Simulation summary

crystal & space group & case & theory & remark & result \\
\hline
gaseous SnEt & - & - & PBE0-D3(BJ) & - & permanent electric dipole moment 0.52 D; HOMO energy, E_HOMO -4.60 eV; calculated energy difference between the LUMO and the HOMO 1.88 eV; zero-point correction 165.1 kJ/mol; S⦵(298 K) 309 J/(mol K); strongest IR band position (harmonic) 3026 cm⁻¹ \\
YPd2Ge & Pnma, No. 62 & crystal structure from r²SCAN, lattice constants ordered c < b < a & hybrid DFT (HSE06) & - & Sharvin conductance per unit area through the (111) plane 0.207 ×10¹⁵ S/m² \\
NiSi2 (nickel disilicide) & Fm-3m, No. 225 & unsupported Ø 1.97 nm nanowire with [110] axial orientation, made, 89 atoms per unit cell, composition Ni30Si59, T = 300 K, transport along the wire axis & RPBE on rescaled r2SCAN geometries & not checked against measurements; the k-mesh may miscount a channel & ballistic conductance G_b 18.4 G₀; ballistic conductance per unit cross-sectional area 0.454 ×10¹⁵ S/m²; ballistic conductance per unit area relative to bulk 0.762; relative conductivity σ/σ_bulk (constant-τ approximation, same τ for both) 0.533 \\
Hf0.5Zr0.5O2:Lu (Pca2₁, 12.5% cation-site substitution, 3.12% of O sites vacant for charge balance) & - & 0 GPa, one Hf14Zr14Lu4O62 quasirandom supercell, lowest of the unconstrained ferroelectric switching paths found, 32 formula units & DFT (PBEsol) & not checked against measurements & switching barrier E_b 24.8 meV per formula unit \\
β-Si3N4(0001) with 6.0 F and 6.0 NH per nm² & - & band of the antisymmetric Si-N stretch of NH bonded to two Si (mixed with the bend of NH bonded to two Si; motion of the slab's own bonds; 9 modes per cell), A_cell = 1.5 nm² & DFT (PBEsol) & such values missed their lab check in r2SCAN+rVV10 & harmonic freq. (intensity-weighted avg.) 940 cm⁻¹ \\
CH2CHC(O)CHCHCHC adsorbed on Ni(111) & - & - & optB88-vdW//rev-vdW-DF2 & the same calculation in rev-vdW-DF2 missed its lab check; close to its periodic image, so may depend on the cell's size & formation energy (gas-phase references: CH4, H2O, H2) 7.10 eV \\
amorphous WO3 with 4.1 OH per nm² (a model of tungsten's native oxide) & - & reaction C2H3O2* + H2O → AcOH + OH* at a full inhibitor layer of acetic acid (bound by AcOH + OH* → C2H3O2* + H2O; 3.4 per nm²), 1.46 nm² cell, gas at 10 Pa & transition-state theory on r2SCAN+rVV10 & this method missed its lab check on layers' densities and losses; one patch of a glass that a learned potential made; other bonds change too & k_B T² d ln k_des/dT for the gaseous product at 250 °C 0.44 eV; log10 of the pre-exponential factor for product desorption in s⁻¹ at 250 °C 16.2; 250 °C desorption rate constant of the gaseous product, as log10(k/s⁻¹) 12.0 \\
zinc-blende gallium phosphide & - & interstitial Al atom & r2SCAN with HSE06 band edges & a lower state may be missing; an unsure finite-size correction; such peaks were too low in GaN & peak emission energy E_em for electron capture at charge +3 (if radiative) 1.50 eV \\
a-HfO2 with a surface OH coverage of 6.7 per nm² & - & tetrakis(dimethylamido)hafnium adsorbed on a full inhibitor layer of trimethoxy(propyl)silane (bound by Si(nPr)(OMe)3 + H* → SiC5H13O2* + CH4O; 2.5 per nm²), less one molecule per cell,, slab cell with a surface area of 1.19 nm² & transition-state theory on ωB97M-V//r2SCAN+rVV10 & not checked against measurements; one patch of a glass that a learned potential made; with estimated vibrations & Arrhenius E_des for intact molecular desorption at 250 °C 0.94 eV; log10 of the molecular desorption rate constant in s⁻¹ at 150 °C 7.9; log10 of the molecular desorption rate constant in s⁻¹ at 250 °C 10.1; log10 of the molecular desorption rate constant in s⁻¹ at 350 °C 11.5 \\
native-oxide model for ruthenium consisting of a disordered RuO2 layer on Ru(0001) with 3.8 OH per square nanometre & - & reaction Ru(tmm)(CO)3 → C7H5O3Ru* + H* (by C-H scission; Ru(tmm)(CO)3 = tricarbonyl(trimethylenemethane)ruthenium), slab cell with a surface area of 1.57 nm² & r2SCAN+rVV10 & this method missed its lab check on barriers; includes a change of the surface's moments; one patch of a glass that a learned potential made; the adsorbed molecule has a nearly broken bond & E_TS − E_IS, with the adsorbed state as initial state (IS) 1.45 eV \\
gas-phase dissociative electron attachment e⁻ + GeH2(tBu) → GeH2⁻ + tBu & - & - & ωB97M-V//ωB97X-D3(BJ) & not checked against measurements & thermodynamic threshold energy at 0 K 0.72 eV \\
isolated neutral Ga–Y atom pair & - & lowest-energy electronic solution found & scalar-relativistic r2SCAN & - & ε_HOMO(R = 1.3 Å) -3.67 eV; ε_HOMO(R = 1.4 Å) -3.57 eV; ε_HOMO(R = 1.5 Å) -3.45 eV; ε_HOMO(R = 1.6 Å) -3.31 eV; ε_HOMO(R = 1.8 Å) -3.02 eV; ε_HOMO(R = 2 Å) -3.64 eV \\